Calculated properties

crystal & case & method & remark & result \\
\hline
perovskite CaTiO3 with 2 Ca replaced by Na and 2 Ti by Ta in a supercell of 8 formula units & single quasirandom supercell with P1 symmetry at zero stress, pseudocubic axes a, b, c from shortest to longest & DFT (PBEsol) & not checked against measurements; the perovskite cell's tilts and polarity may come from its cation order & mean octahedron–anion–octahedron bond angle 154.0 °; maximum angular distortion of the unit cell from 90° 1.1 ° \\
perovskite-phase SrTiO3 with Ca occupying 1 of the Sr sites in 8 formula units & space group P-4m2, zero stress, pseudocubic axes with a ≤ b ≤ c & DFT-LDA & not checked against measurements; the perovskite cell's tilts and polarity may come from its cation order & mean octahedron–anion–octahedron bond angle 167.4 ° \\